Compound  Space group  Functional  Calculated smallest direct gap [eV]
Ba₂O₈Sn₃  C2/m, No. 12  HSE06 hybrid DFT  4.442